First-principles data

compound & method & HSE06 hydrogen interstitial migration energy for three-dimensional diffusion [eV] \\
\hline
zircon GdVO4 & HSE06 (on a learned potential's structures, which DFT didn't relax again where its forces were small, with any size correction from that potential's own relaxations, and in HSE06's lattice) & 0.563 \\